Calculations on an O atom (in a molecule with no bond to the surface; bonded to H and C; donating an H bond to O) of intact adsorbed acetic acid on a-SiO2 functionalized with OH at 4.1 groups/nm² (surface coverage 0.69 nm⁻²) with r²SCAN+rVV10 (remark: one small patch, and a learned potential made the glass; the surface is metastable, as it has a lower form) yield an O–H bond length of 0.99 Å, an O–C bond length of 1.32 Å, a d(H···O) of the donated H-bond of 1.81 Å and a vertical offset Δz from the highest non-H atom of the pre-adsorption surface of -0.6 Å.